| Formula | Space group | Case | Method | Remark | Result |
|---|---|---|---|---|---|
| RbGeBr<sub>3</sub> | Pna2<sub>1</sub>, No. 33 | holes in the valence band | r2SCAN + spin-orbit coupling | - | thermopower at 600 K for a doping level of 1e+18 cm⁻³ 446 uV/K; thermopower at 600 K for a doping level of 1e+19 cm⁻³ 254 uV/K; thermopower at 600 K for a doping level of 1e+20 cm⁻³ 99 uV/K |
| Cu<sub>2</sub>ZrSe<sub>3</sub> | C2/m, No. 12 | conduction electrons | HSE06 + spin-orbit coupling | - | thermopower at 600 K for a doping level of 1e+18 cm⁻³ -588 uV/K; thermopower at 600 K for a doping level of 1e+19 cm⁻³ -391 uV/K; thermopower at 600 K for a doping level of 1e+20 cm⁻³ -202 uV/K; thermopower at 600 K for a doping level of 1e+21 cm⁻³ -40 uV/K |
| Ba<sub>2</sub>WS<sub>5</sub> | I4mm, No. 107 | conduction electrons | HSE06 + spin-orbit coupling | - | thermopower at 600 K for a doping level of 1e+18 cm⁻³ -594 uV/K; thermopower at 600 K for a doping level of 1e+19 cm⁻³ -397 uV/K; thermopower at 600 K for a doping level of 1e+20 cm⁻³ -208 uV/K; thermopower at 600 K for a doping level of 1e+21 cm⁻³ -72 uV/K |
| BaCdGe | P6<sub>3</sub>/mmc, No. 194 | conduction electrons | HSE06 + spin-orbit coupling | - | thermopower at 600 K for a doping level of 1e+18 cm⁻³ 0 uV/K; thermopower at 600 K for a doping level of 1e+19 cm⁻³ -5 uV/K; thermopower at 600 K for a doping level of 1e+20 cm⁻³ -44 uV/K; thermopower at 600 K for a doping level of 1e+21 cm⁻³ -82 uV/K |
| BaZnOS | Cmcm, No. 63 | conduction electrons | HSE06 + spin-orbit coupling | - | thermopower at 600 K for a doping level of 1e+18 cm⁻³ -496 uV/K; thermopower at 600 K for a doping level of 1e+19 cm⁻³ -301 uV/K; thermopower at 600 K for a doping level of 1e+20 cm⁻³ -130 uV/K |
| K<sub>5</sub>La<sub>4</sub>Si<sub>4</sub>O<sub>16</sub>F | I-4, No. 82 | conduction electrons | r2SCAN + spin-orbit coupling | The electrons are so heavy that they may hop rather than move in bands, which the calculation assumes | thermopower at 600 K for a doping level of 1e+18 cm⁻³ -860 uV/K; thermopower at 600 K for a doping level of 1e+19 cm⁻³ -662 uV/K; thermopower at 600 K for a doping level of 1e+20 cm⁻³ -463 uV/K; thermopower at 600 K for a doping level of 1e+21 cm⁻³ -264 uV/K |
| AgHgVO<sub>4</sub> | C2, No. 5 | holes in the valence band | r2SCAN + spin-orbit coupling | - | thermopower at 600 K for a doping level of 1e+18 cm⁻³ 741 uV/K; thermopower at 600 K for a doping level of 1e+19 cm⁻³ 542 uV/K; thermopower at 600 K for a doping level of 1e+20 cm⁻³ 344 uV/K; thermopower at 600 K for a doping level of 1e+21 cm⁻³ 152 uV/K |
| ZrSiSe | P4/nmm, No. 129 | holes in the valence band | r2SCAN + spin-orbit coupling | The undoped crystal's own electrons and holes change the coefficient by 10 μV/K or more up to 10²⁰ per cm³ at 300 K, up to 10²⁰ at 600 K and up to 10²¹ at 900 K, and the second set's often at heavier doping and lower temperature too. Those values hang on the overlap, and on giving electrons and holes the same relaxation time. r2SCAN can close a real gap. HSE06 gives these bands no gap | thermopower at 600 K for a doping level of 1e+18 cm⁻³ 12 uV/K; thermopower at 600 K for a doping level of 1e+19 cm⁻³ 14 uV/K; thermopower at 600 K for a doping level of 1e+20 cm⁻³ 32 uV/K; thermopower at 600 K for a doping level of 1e+21 cm⁻³ 59 uV/K |
| Hf<sub>2</sub>N<sub>2</sub>S | P-3m1, No. 164 | conduction electrons | r2SCAN + spin-orbit coupling | - | thermopower at 600 K for a doping level of 1e+18 cm⁻³ -548 uV/K; thermopower at 600 K for a doping level of 1e+19 cm⁻³ -351 uV/K; thermopower at 600 K for a doping level of 1e+20 cm⁻³ -167 uV/K; thermopower at 600 K for a doping level of 1e+21 cm⁻³ -49 uV/K |
| Ti3AlC2 | P63/mmc | holes | HSE06 + spin-orbit coupling | - | thermopower at 600 K for a doping level of 1e+18 cm⁻³ 10 uV/K; thermopower at 600 K for a doping level of 1e+19 cm⁻³ 10 uV/K; thermopower at 600 K for a doping level of 1e+20 cm⁻³ 11 uV/K; thermopower at 600 K for a doping level of 1e+21 cm⁻³ 14 uV/K |
| WSeS | P-6m2 | electrons | r2SCAN + spin-orbit coupling | The undoped crystal's own electrons and holes change the coefficient by 10 μV/K or more up to 10¹⁹ per cm³ at 900 K, and the second set's often at heavier doping and lower temperature too. Those values hang on the gap, and on giving electrons and holes the same relaxation time. r2SCAN usually makes a gap too narrow. HSE06 gives these bands a gap of 0.98 eV | thermopower at 600 K for a doping level of 1e+18 cm⁻³ -564 uV/K; thermopower at 600 K for a doping level of 1e+19 cm⁻³ -373 uV/K; thermopower at 600 K for a doping level of 1e+20 cm⁻³ -180 uV/K; thermopower at 600 K for a doping level of 1e+21 cm⁻³ -74 uV/K |
| YAgF<sub>4</sub> | P4/mmm, No. 123 | conduction electrons | HSE06 + spin-orbit coupling | - | thermopower at 600 K for a doping level of 1e+18 cm⁻³ -512 uV/K; thermopower at 600 K for a doping level of 1e+19 cm⁻³ -316 uV/K; thermopower at 600 K for a doping level of 1e+20 cm⁻³ -138 uV/K |
| anti-ReO3 Cu<sub>3</sub>N | - | holes in the valence band | r2SCAN + spin-orbit coupling | The undoped crystal's own electrons and holes change the coefficient by 10 μV/K or more up to 10¹⁸ per cm³ at 300 K, up to 10²⁰ at 600 K and up to 10²⁰ at 900 K, and the second set's often at heavier doping and lower temperature too. Those values, of which some even have their sign reversed, hang on the gap, and on giving electrons and holes the same relaxation time. r2SCAN usually makes a gap too narrow. HSE06 gives these bands a gap of 0.76 eV | thermopower at 600 K for a doping level of 1e+18 cm⁻³ -168 uV/K; thermopower at 600 K for a doping level of 1e+19 cm⁻³ -78 uV/K; thermopower at 600 K for a doping level of 1e+20 cm⁻³ 235 uV/K; thermopower at 600 K for a doping level of 1e+21 cm⁻³ 112 uV/K |
| SrSn<sub>2</sub>F<sub>6</sub> | C2/c, No. 15 | conduction electrons | r2SCAN + spin-orbit coupling | - | thermopower at 600 K for a doping level of 1e+18 cm⁻³ -701 uV/K; thermopower at 600 K for a doping level of 1e+19 cm⁻³ -503 uV/K; thermopower at 600 K for a doping level of 1e+20 cm⁻³ -306 uV/K; thermopower at 600 K for a doping level of 1e+21 cm⁻³ -121 uV/K |
| Rb<sub>2</sub>Si<sub>2</sub>O<sub>5</sub> | C2/c, No. 15 | holes in the valence band | r2SCAN + spin-orbit coupling | The holes are so heavy that they may hop rather than move in bands, which the calculation assumes | thermopower at 600 K for a doping level of 1e+18 cm⁻³ 763 uV/K; thermopower at 600 K for a doping level of 1e+19 cm⁻³ 565 uV/K; thermopower at 600 K for a doping level of 1e+20 cm⁻³ 366 uV/K; thermopower at 600 K for a doping level of 1e+21 cm⁻³ 167 uV/K |
| MoO3 | P4/nmm | electrons | r2SCAN + spin-orbit coupling | The undoped crystal's own electrons and holes change the coefficient by 10 μV/K or more up to 10¹⁹ per cm³ at 300 K, up to 10²⁰ at 600 K and up to 10²⁰ at 900 K, and the second set's often at heavier doping and lower temperature too. Those values hang on the gap, and on giving electrons and holes the same relaxation time. r2SCAN usually makes a gap too narrow. HSE06 gives these bands a gap of 0.82 eV | thermopower at 600 K for a doping level of 1e+18 cm⁻³ -123 uV/K; thermopower at 600 K for a doping level of 1e+19 cm⁻³ -128 uV/K; thermopower at 600 K for a doping level of 1e+20 cm⁻³ -128 uV/K; thermopower at 600 K for a doping level of 1e+21 cm⁻³ -26 uV/K |
| La<sub>3</sub>PtGa<sub>5</sub>O<sub>14</sub> | P321, No. 150 | holes in the valence band | r2SCAN + spin-orbit coupling | The holes are so heavy that they may hop rather than move in bands, which the calculation assumes | thermopower at 600 K for a doping level of 1e+18 cm⁻³ 755 uV/K; thermopower at 600 K for a doping level of 1e+19 cm⁻³ 557 uV/K; thermopower at 600 K for a doping level of 1e+20 cm⁻³ 357 uV/K; thermopower at 600 K for a doping level of 1e+21 cm⁻³ 148 uV/K |
| CaTaO<sub>2</sub>N | Pmc2<sub>1</sub>, No. 26 | conduction electrons | r2SCAN + spin-orbit coupling | - | thermopower at 600 K for a doping level of 1e+18 cm⁻³ -630 uV/K; thermopower at 600 K for a doping level of 1e+19 cm⁻³ -434 uV/K; thermopower at 600 K for a doping level of 1e+20 cm⁻³ -257 uV/K; thermopower at 600 K for a doping level of 1e+21 cm⁻³ -127 uV/K |
| Sr2InTaO6 | C2/m | electrons | HSE06 + spin-orbit coupling | - | thermopower at 600 K for a doping level of 1e+18 cm⁻³ -533 uV/K; thermopower at 600 K for a doping level of 1e+19 cm⁻³ -337 uV/K; thermopower at 600 K for a doping level of 1e+20 cm⁻³ -162 uV/K; thermopower at 600 K for a doping level of 1e+21 cm⁻³ -90 uV/K |
| Ba<sub>4</sub>SrSn<sub>5</sub>O<sub>15</sub> | P4/mmm, No. 123 | holes in the valence band | r2SCAN + spin-orbit coupling | - | thermopower at 600 K for a doping level of 1e+18 cm⁻³ 790 uV/K; thermopower at 600 K for a doping level of 1e+19 cm⁻³ 592 uV/K; thermopower at 600 K for a doping level of 1e+20 cm⁻³ 395 uV/K; thermopower at 600 K for a doping level of 1e+21 cm⁻³ 206 uV/K |
| Ca<sub>6</sub>SnO<sub>8</sub> | Fm-3m, No. 225 | holes in the valence band | r2SCAN + spin-orbit coupling | - | thermopower at 600 K for a doping level of 1e+18 cm⁻³ 855 uV/K; thermopower at 600 K for a doping level of 1e+19 cm⁻³ 656 uV/K; thermopower at 600 K for a doping level of 1e+20 cm⁻³ 459 uV/K; thermopower at 600 K for a doping level of 1e+21 cm⁻³ 265 uV/K |
| Rb<sub>3</sub>Ta(O<sub>2</sub>)<sub>4</sub> | I-42m, No. 121 | holes in the valence band | r2SCAN + spin-orbit coupling | The holes are so heavy that they may hop rather than move in bands, which the calculation assumes | thermopower at 600 K for a doping level of 1e+18 cm⁻³ 798 uV/K; thermopower at 600 K for a doping level of 1e+19 cm⁻³ 600 uV/K; thermopower at 600 K for a doping level of 1e+20 cm⁻³ 402 uV/K; thermopower at 600 K for a doping level of 1e+21 cm⁻³ 202 uV/K |
| pseudowollastonite-type SrGeO3 | C2/c | holes | r2SCAN + spin-orbit coupling | - | thermopower at 600 K for a doping level of 1e+18 cm⁻³ 774 uV/K; thermopower at 600 K for a doping level of 1e+19 cm⁻³ 575 uV/K; thermopower at 600 K for a doping level of 1e+20 cm⁻³ 377 uV/K; thermopower at 600 K for a doping level of 1e+21 cm⁻³ 180 uV/K |
| ErAgGe | P-62m | electrons | HSE06 hybrid DFT | - | thermopower at 600 K for a doping level of 1e+18 cm⁻³ -18 uV/K; thermopower at 600 K for a doping level of 1e+19 cm⁻³ -19 uV/K; thermopower at 600 K for a doping level of 1e+20 cm⁻³ -24 uV/K; thermopower at 600 K for a doping level of 1e+21 cm⁻³ -30 uV/K |
| YbMg<sub>2</sub>Bi<sub>2</sub> | P-3m1, No. 164 | holes in the valence band | r2SCAN + spin-orbit coupling | The undoped crystal's own electrons and holes change the coefficient by 10 μV/K or more up to 10²¹ per cm³ at 300 K, up to 10²¹ at 600 K and up to 10²¹ at 900 K, and the second set's often at heavier doping and lower temperature too. Those values, of which some even have their sign reversed, hang on the overlap, and on giving electrons and holes the same relaxation time. r2SCAN can close a real gap; The holes are so heavy that they may hop rather than move in bands, which the calculation assumes | thermopower at 600 K for a doping level of 1e+18 cm⁻³ -86 uV/K; thermopower at 600 K for a doping level of 1e+19 cm⁻³ -86 uV/K; thermopower at 600 K for a doping level of 1e+20 cm⁻³ -88 uV/K; thermopower at 600 K for a doping level of 1e+21 cm⁻³ -100 uV/K |
| HfPN<sub>3</sub> | C2/c, No. 15 | conduction electrons | r2SCAN + spin-orbit coupling | - | thermopower at 600 K for a doping level of 1e+18 cm⁻³ -679 uV/K; thermopower at 600 K for a doping level of 1e+19 cm⁻³ -481 uV/K; thermopower at 600 K for a doping level of 1e+20 cm⁻³ -284 uV/K; thermopower at 600 K for a doping level of 1e+21 cm⁻³ -93 uV/K |
| Ga<sub>2</sub>Se<sub>5</sub> | I4/m, No. 87 | conduction electrons | HSE06 + spin-orbit coupling | - | thermopower at 600 K for a doping level of 1e+18 cm⁻³ -626 uV/K; thermopower at 600 K for a doping level of 1e+19 cm⁻³ -429 uV/K; thermopower at 600 K for a doping level of 1e+20 cm⁻³ -246 uV/K; thermopower at 600 K for a doping level of 1e+21 cm⁻³ -97 uV/K |
| Ba2GeO4 | P21/c | electrons | HSE06 + spin-orbit coupling | - | thermopower at 600 K for a doping level of 1e+18 cm⁻³ -463 uV/K; thermopower at 600 K for a doping level of 1e+19 cm⁻³ -269 uV/K; thermopower at 600 K for a doping level of 1e+20 cm⁻³ -104 uV/K |
| Ba<sub>2</sub>SrHf<sub>2</sub>O<sub>7</sub> | I4/mmm, No. 139 | holes in the valence band | HSE06 + spin-orbit coupling | - | thermopower at 600 K for a doping level of 1e+18 cm⁻³ 839 uV/K; thermopower at 600 K for a doping level of 1e+19 cm⁻³ 641 uV/K; thermopower at 600 K for a doping level of 1e+20 cm⁻³ 443 uV/K; thermopower at 600 K for a doping level of 1e+21 cm⁻³ 247 uV/K |
| In<sub>6</sub>Se<sub>7</sub> | P2<sub>1</sub>/m, No. 11 | conduction electrons | r2SCAN + spin-orbit coupling | The undoped crystal's own electrons and holes change the coefficient by 10 μV/K or more up to 10¹⁸ per cm³ at 300 K, up to 10¹⁹ at 600 K and up to 10²⁰ at 900 K, and the second set's often at heavier doping and lower temperature too. Those values hang on the gap, and on giving electrons and holes the same relaxation time. r2SCAN usually makes a gap too narrow. HSE06 gives these bands a gap of 0.30 eV | thermopower at 600 K for a doping level of 1e+18 cm⁻³ -53 uV/K; thermopower at 600 K for a doping level of 1e+19 cm⁻³ -136 uV/K; thermopower at 600 K for a doping level of 1e+20 cm⁻³ -143 uV/K; thermopower at 600 K for a doping level of 1e+21 cm⁻³ -47 uV/K |
| Al4SiC4 | P63mc | holes | HSE06 + spin-orbit coupling | - | thermopower at 600 K for a doping level of 1e+18 cm⁻³ 736 uV/K; thermopower at 600 K for a doping level of 1e+19 cm⁻³ 538 uV/K; thermopower at 600 K for a doping level of 1e+20 cm⁻³ 339 uV/K; thermopower at 600 K for a doping level of 1e+21 cm⁻³ 136 uV/K |
| HgZn2Se3 | Cc | electrons | HSE06 + spin-orbit coupling | - | thermopower at 600 K for a doping level of 1e+18 cm⁻³ -298 uV/K; thermopower at 600 K for a doping level of 1e+19 cm⁻³ -127 uV/K |